| formula | space group | method | formation energy [eV per atom] |
|---|---|---|---|
| Ni2In2O5 | P-1 | r2SCAN+U | -1.54 |
| RuSiO5 | P2 | r2SCAN+U | -1.72 |